Simulation summary

| compound | space group | case | method | remark | result | lab value |
|---|---|---|---|---|---|---|
| VTaTi₂Si₄ | Pmm2 | - | WC | - | average DOS within approximately ±0.2 eV of the Fermi level 0.614 states/eV per atom | - |
| Mo₂WTaP₄ | Pmm2 | (001) plane strained biaxially by +0.8% | revPBE+SOC | - | average DOS within approximately ±0.2 eV of the Fermi level 0.381 states/eV per atom | - |
| Ca₂N | R-3m | - | rev-vdW-DF2 | - | average DOS within approximately ±0.2 eV of the Fermi level 0.308 states/eV per atom; ⟨vF⟩ 4.524 10⁵ m/s | - |
| ZnPdNi₃Co₃ | P4mm | -1.5% biaxial strain parallel to (110), zero out-of-plane strain | GGA-PBEsol | - | average DOS within approximately ±0.2 eV of the Fermi level 1.172 states/eV per atom; spin polarization around the Fermi energy -72.29 %; maximum spin magnetic moment on a single atom 1.700 μB; strain energy per atom 7.819 meV/atom; average in-plane normal stress (+ tensile, − compressive) -7.375 GPa | - |
| B20 MnSi | - | +2.4% [110] uniaxial strain, lateral dimensions fixed | GGA-PBEsol | - | average DOS within approximately ±0.2 eV of the Fermi level 0.666 states/eV per atom; spin polarization around the Fermi energy -44.41 %; maximum spin magnetic moment on a single atom 1.028 μB; strain energy per atom 7.877 meV/atom; stress along the uniaxial loading direction (positive for tension) 9.474 GPa | unstrained MnSi (B20, P213): ordered moment 0.4 μB (for Mn, approximate, helical ordered state) |
| Mn₂PdCo₃ | P3m1 | +6.75% [0001]/[11-20] shear strain | r²SCAN | - | average DOS within approximately ±0.2 eV of the Fermi level 0.882 states/eV per atom; spin polarization around the Fermi energy -24.24 %; maximum spin magnetic moment on a single atom 2.267 μB | - |
| MoHfTe₄ | P-6m2 | same cell size and shape as TiMoTe₄ | GGA-PBE | - | average DOS within approximately ±0.2 eV of the Fermi level 0.316 states/eV per atom | - |
| SbAlPAs | R3m | - | r²SCAN | - | average DOS within approximately ±0.2 eV of the Fermi level 0.106 states/eV per atom | - |
| eta2-CuAl | C2/m | (001) plane strained biaxially by -1.2% | PW91 | - | average DOS within approximately ±0.2 eV of the Fermi level 0.196 states/eV per atom | - |
| TaWS3Se | P3m1 | - | LDA | - | average DOS within approximately ±0.2 eV of the Fermi level 0.400 states/eV per atom | - |
| Re₂TaS₅Se | - | two-dimensional (2D) nanosheet, uniaxial strain of +2.4% in the sheet plane, transverse to the shortest primitive vector | r²SCAN | doubtful: the average over energy may be far from the value at the Fermi level itself, and can even change the other way | average DOS within approximately ±0.2 eV of the Fermi level 0.348 states/eV per atom | - |
| ZrHfCo₄Si₄ | Cmmm | - | GGA-PBEsol | - | average DOS within approximately ±0.2 eV of the Fermi level 0.521 states/eV per atom | - |
| fcc La | Fm-3m | - | GGA-PBEsol | - | average DOS within approximately ±0.2 eV of the Fermi level 1.855 states/eV per atom; ⟨vF⟩ 4.343 10⁵ m/s; structural energy difference ΔE relative to the hcp phase -34.30 meV/atom | - |
| Co₃Fe | Pm-3m | - | r²SCAN+rVV10 | - | average DOS within approximately ±0.2 eV of the Fermi level 0.572 states/eV per atom; spin polarization around the Fermi energy -56.95 %; Hill-averaged shear modulus GH 71.68 GPa; E_Hill 192.9 GPa; elastic constant C11 240.6 GPa; elastic constant C12 191.5 GPa | - |
| NbW₂TiC₄ | Pmm2 | - | GGA-PBEsol | - | average DOS within approximately ±0.2 eV of the Fermi level 0.677 states/eV per atom | - |
| SnGe | R-3m | (11-20) plane strained biaxially by -3% | r²SCAN | - | average DOS within approximately ±0.2 eV of the Fermi level 0.148 states/eV per atom; strain energy per atom 17.75 meV/atom; average in-plane normal stress (+ tensile, − compressive) -3.200 GPa | - |
| FeB-type HfSi | - | uniaxial strain ε = -1% along [100] | LDA | - | average DOS within approximately ±0.2 eV of the Fermi level 0.232 states/eV per atom | - |
| AlGa₂NAs₂ | P3m1 | - | LDA | - | average DOS within approximately ±0.2 eV of the Fermi level 0.072 states/eV per atom | - |
| L12 LuAl3 | Pm-3m | - | rev-vdW-DF2 | - | average DOS within approximately ±0.2 eV of the Fermi level 0.331 states/eV per atom; Hill-averaged shear modulus GH 64.65 GPa; E_Hill 153.0 GPa; elastic constant C11 165.8 GPa; elastic constant C12 38.03 GPa; elastic constant C44 65.16 GPa | - |
| TaSi3C3Sn | Pmm2 | on the lattice of GeSi3C3Sn | LAK | - | average DOS within approximately ±0.2 eV of the Fermi level 0.180 states/eV per atom | - |
| Ta3Ti2C5 | C2/m | +0.75% uniaxial strain along [010] | r²SCAN | - | average DOS within approximately ±0.2 eV of the Fermi level 0.286 states/eV per atom; strain energy per atom 1.122 meV/atom; stress along the uniaxial loading direction (positive for tension) 4.667 GPa | - |
| HfS₂ | P-3m1 | same cell size and shape as NbS₂ | r²SCAN+rVV10 | - | average DOS within approximately ±0.2 eV of the Fermi level 0.057 states/eV per atom | - |
| Ti2CoCu | P4/mmm | +1% uniaxial strain along [100] | r²SCAN | - | average DOS within approximately ±0.2 eV of the Fermi level 1.080 states/eV per atom; ⟨vF⟩ 2.557 10⁵ m/s; strain energy per atom 0.664 meV/atom; stress along the uniaxial loading direction (positive for tension) 1.396 GPa | - |
| Au3Sb2Sn | Cmmm | - | PW91 | - | average DOS within approximately ±0.2 eV of the Fermi level 0.455 states/eV per atom | - |